Simulation summary

Formula & System & Theory & Remark & Result \\
\hline
bare RuAl(110) surface & C atom (bonded to 3 H, and to Al and 2 Ru of the surface) of intact adsorbed CH3, coverage 1.00 per nm² & r2SCAN ΔSCF on r2SCAN+rVV10 geometries & not checked against measurements & ΔBE(C 1s) vs. C bonded to 4 H in gas-phase CH₄, after adding the work function Φ of the adsorbate-free surface -2.00 eV; initial-state (IS) shift of the C 1s core-electron binding energy from that of C attached to 4 H in gaseous CH₄, corrected by adding the adsorbate-free surface's work function 2.23 eV; screening contribution to the C 1s binding energy shift with respect to C bound to 4 H in gaseous CH₄, with the work function of the adsorbate-free surface added -4.23 eV \\
amorphous SiO₂ with a surface OH density of 4.1 nm⁻² & C atom (in C8H25N4Sn; bonded to 3 H and N; one of 8 alike) of reacted Sn(NMe2)4 (turned into C8H25N4Sn (with H from the slab, on O)), coverage 0.69 per nm² & r2SCAN ΔSCF on r2SCAN+rVV10 geometries & not checked against measurements; one small patch, and a learned potential made the glass; the surface is metastable, as it has a lower form; other products may be lower & C 1s XPS peak shift in binding energy, referenced to the C site bonded to 3 H and N in the gas-phase TDMASn precursor 0.26 eV; initial-state contribution to the C 1s core-level shift relative to C bonded to 3 H and N in gas-phase Sn(NMe2)4 0.86 eV; final-state (screening) part of the C 1s shift (relative to C bonded to 3 H and N in gaseous Sn(NMe2)4) -0.60 eV \\
adsorbate-free (111) surface of CoSi₂ with Si/Co/Si as its top three atomic layers & C atom (bonded to 2 O and C) of intact adsorbed acetic acid, coverage 0.91 per nm² & RPBE ΔSCF on r2SCAN+rVV10 geometries & not checked against measurements; at best metastable, as a reacted form is lower & binding-energy shift ΔEB of the C 1s level from that of C bound to 2 O and one C in gaseous AcOH after addition of the adsorbate-free surface's work function φ -2.44 eV \\
surface-hydroxylated m-HfO₂(-111) (2.3 OH_t and 2.3 OH_br per nm²) & C atom (in C8H8O2Ru; bonded to H, 2 C and Ru; one of 4 alike) of the adsorbed product of the step Ru(chd)(CO)3 → Ru(chd)(CO)2* + CO (chd = 1,3-cyclohexadiene), coverage 0.76 per nm² & r2SCAN ΔSCF on r2SCAN+rVV10 geometries & not checked against measurements; the product may have lower forms & core-level C 1s binding-energy shift (relative to C bonded to H, 2 C and Ru in gaseous Ru(chd)(CO)3, 1.43, 1.51 and 2.22 Å from its heavy neighbours) -0.82 eV; initial-state part of the C 1s shift (relative to C bonded to H, 2 C and Ru in gaseous Ru(chd)(CO)3, 1.43, 1.51 and 2.22 Å from its heavy neighbours) -0.01 eV; final-state (screening) part of the C 1s shift (relative to C bonded to H, 2 C and Ru in gaseous Ru(chd)(CO)3, 1.43, 1.51 and 2.22 Å from its heavy neighbours) -0.81 eV \\
hydrogen-passivated Si(100)-2×1 surface with a single H on every dimer atom & C atom (in C4H10AlO; bonded to 3 H and C; one of 2 alike) of the adsorbed product of the step Si-H* + AlMe2(OiPr) → Si-AlMe(OiPr)* + CH4, coverage 0.85 per nm² & HSE06 ΔSCF on r2SCAN+rVV10 geometries & not checked against measurements; the product may have lower forms & chemical shift of the C 1s binding energy against C with 3 H and one C as neighbours in the free AlMe2(OiPr) molecule -1.01 eV \\
β-Si₃N₄(0001) (6.0 NH₂/nm², 6.0 NH/nm²) & C atom (in C4H14N3Zr; bonded to 3 H and N; one of 4 alike) of the adsorbed product of the step N-Zr(NMe2)3* + NH3 → N-Zr(NH2)(NMe2)2* + HNMe2 (earlier: Zr(NMe2)4 binds at N-H and loses NMe2 as HNMe2), coverage 0.67 per nm² & PBEsol ΔSCF on r2SCAN+rVV10 geometries & not checked against measurements; the product may have lower forms & C 1s BE shift vs. C bonded to 3 H and N in TDMAZ vapor -1.76 eV \\
monoclinic ZrO₂(-111) hydroxylated to 4.5 bridged OH groups/nm² & C atom (in C5HF6O2; bonded to H and 2 C) of reacted hexafluoroacetylacetone (enol) (split into C5HF6O2 (on Zr) and H (on O)), coverage 0.75 per nm² & r2SCAN ΔSCF on r2SCAN+rVV10 geometries & not checked against measurements; other products may be lower & C 1s XPS chemical shift with respect to gaseous hfacH (C bonded to H and 2 C) -1.69 eV; initial-state part of the C 1s shift (relative to C bonded to H and 2 C in gaseous Hhfac) -0.32 eV; final-state (screening) part of the C 1s shift (relative to C bonded to H and 2 C in gaseous Hhfac) -1.37 eV \\
4H-SiC & C_Si center, 4H polytype, charge 0, on the Si site with 4 C at 1.88 to 1.89 Å, atom: C with 4 C at 1.67 to 1.68 Å, part of the defect & r2SCAN ΔSCF & such values missed their lab check & C 1s core-level shift with respect to the site-averaged pristine bulk value 3.40 eV; C 1s BE shift due to initial-state effects, relative to the pristine bulk value averaged over C sites 3.60 eV; final-state relaxation contribution to the C 1s BE shift from the perfect-lattice C site average -0.20 eV \\